DFT results

crystal & system & theory & remark & reaction energy (each species adsorbed separately) [eV] \\
\hline
reaction Ir(EtCp)(cod)* → Ir(cod)* + (EtCp)* on Ir(100) & cod: 1,5-cyclooctadiene & optB88-vdW//rev-vdW-DF2 & this method puts whole depositions too far uphill & -3.90 \\